At the vdW-DF-cx level, rhombohedral Pb5STe4 in R3m shows a hole effective mass mh* harmonically averaged over directions of 0.674 m0.

According to optPBE-vdW, monoclinic GaAl2BN4 in Pm (remark: doubtful) has a hole effective mass mh* harmonically averaged over directions of 0.801 m0.

According to DFT (r2SCAN), monoclinic YGaAl2N4 in Cm has a hole effective mass mh* harmonically averaged over directions of 1.632 m0, a polycrystalline shear modulus in the Voigt-Reuss-Hill approximation of 61.14 GPa, a VRH-averaged elastic modulus E of 163.3 GPa, a Poisson's ratio νH in the Hill approximation of 0.336 and a longitudinal wave speed cL in a polycrystal of 7.440 km s⁻¹.

According to DFT (PBEsol), monoclinic Li2SiS3 in Cc (remark: doubtful) has a hole effective mass mh* harmonically averaged over directions of 1.962 m0.